{"compound": "C22H15I2O6P", "space_group": "P1", "method": "r²SCAN+D3(BJ)", "formation energy [eV/atom]": -0.30}
{"compound": "BiSn4Ga2As", "space_group": "P1", "method": "DFT-LDA", "remark": "doubtful: it includes the strain energy of another functional's geometry", "formation energy [eV/atom]": 0.04}
{"compound": "MoV3C4", "space_group": "P4/mmm", "method": "DFT (PBEsol)", "formation energy [eV/atom]": -0.38}
{"compound": "V2CrTe4", "space_group": "C2/m", "method": "MACE-MPA-0 (machine-learned potential)", "formation energy [eV/atom]": -0.29}
{"compound": "AlNaCs2I6", "space_group": "P-3m1", "method": "DFT (PBEsol)", "formation energy [eV/atom]": -1.32}
{"compound": "ordered Ba0.25Ca0.75Se", "space_group": "Cmmm", "method": "HSE06 hybrid DFT", "formation energy [eV/atom]": -2.19}
{"compound": "CuSrSF", "space_group": "P4/nmm", "method": "HSE06 hybrid DFT", "remark": "doubtful: it includes the strain energy of another functional's geometry", "formation energy [eV/atom]": -2.24}
{"compound": "SnCuAg", "space_group": "I4/mmm", "method": "SCAN", "remark": "doubtful: it includes the strain energy of another functional's geometry", "formation energy [eV/atom]": 0.07}
{"compound": "V6RhPd", "space_group": "Pm-3", "method": "HSE06 hybrid DFT", "formation energy [eV/atom]": -0.31}
{"compound": "SbSeBr", "space_group": "P3m1", "system": "P3m1 order with 12% unlike pairs", "method": "r²SCAN+D3(BJ)", "formation energy [eV/atom]": -0.38}
{"compound": "Mo2HfSe8", "space_group": "P-3m1", "method": "rVV10", "formation energy [eV/atom]": -0.24}
{"compound": "NbMn2Te4", "space_group": "C2/m", "method": "r2SCAN meta-GGA", "formation energy [eV/atom]": -0.47}
{"compound": "Al4CuIr3", "space_group": "I4/mmm", "system": "I4/mmm order with 42% unlike pairs", "method": "OFR2", "remark": "doubtful: it includes the strain energy of another functional's geometry", "formation energy [eV/atom]": -0.77}
{"compound": "Cu2CdGeSeS3", "space_group": "Cm", "system": "Cm order with 50% unlike pairs", "method": "MACE-MPA-0 (machine-learned potential)", "formation energy [eV/atom]": -0.38}
{"compound": "CdHg3STe3", "space_group": "Amm2", "method": "DFT (PBEsol)", "formation energy [eV/atom]": -0.18}
{"compound": "Fe6HfGe4Si2", "space_group": "P6/mmm", "method": "HSE06 hybrid DFT", "remark": "doubtful: this method may have relaxed the cell to another structure than the given one", "formation energy [eV/atom]": -0.17}
{"compound": "NiCa3O4", "space_group": "R-3c", "method": "r2SCAN meta-GGA", "formation energy [eV/atom]": -2.56}
{"compound": "Ga4InLiSe8", "space_group": "P-42m", "method": "BLYP", "formation energy [eV/atom]": -0.74}
{"compound": "Ti2TaGe3", "space_group": "Cmmm", "method": "DFT (PBEsol)", "formation energy [eV/atom]": -0.42}
{"compound": "Cd2Ba2As2O", "space_group": "I4/mmm", "method": "DFT (PBEsol)", "formation energy [eV/atom]": -0.98}
{"compound": "NbV2Si6", "space_group": "C222", "method": "DFT (PBEsol)", "formation energy [eV/atom]": -0.59}
{"compound": "Sn3S2Te4", "space_group": "P3m1", "method": "r²SCAN+rVV10", "remark": "doubtful: it includes the strain energy of another functional's geometry", "formation energy [eV/atom]": -0.22}
{"compound": "LaZnIn", "space_group": "P63mc", "method": "PET-MAD-S 1.6 (machine-learned potential)", "formation energy [eV/atom]": -0.60}
{"compound": "SnCdK2I6", "space_group": "R3", "method": "r²SCAN+D3(BJ)", "remark": "doubtful: it includes the strain energy of another functional's geometry", "formation energy [eV/atom]": -1.25}
{"compound": "Hf4Pt4BiSb3", "space_group": "Fmm2", "method": "HSE06+D3(BJ)", "formation energy [eV/atom]": -0.72}
{"compound": "scandium(III) selenide (Sc2Se3)", "space_group": "R-3", "method": "SevenNet-l3i5 (machine-learned potential)", "formation energy [eV/atom]": -1.70}
{"compound": "NbAlRu", "space_group": "Pmma", "method": "r²SCAN+D3(BJ)-ATM", "formation energy [eV/atom]": -0.34}
{"compound": "ZnPt2CaGe", "space_group": "P4/nmm", "method": "AM05", "formation energy [eV/atom]": -0.73}
{"compound": "Cu4Au", "space_group": "I4/mmm", "method": "DFT (PBEsol)", "formation energy [eV/atom]": 0.01}
{"compound": "ordered Ta0.375Nb0.625", "space_group": "R32", "method": "DFT (PBEsol)", "formation energy [eV/atom]": 0.11}
{"compound": "SrCu2O3", "space_group": "Cmmm", "method": "DFT (PBEsol)", "formation energy [eV/atom]": -1.34}
{"compound": "NiTi3", "space_group": "Pm-3n", "method": "RPA@r²SCAN", "remark": "doubtful: it includes the strain energy of another functional's geometry", "formation energy [eV/atom]": -0.14}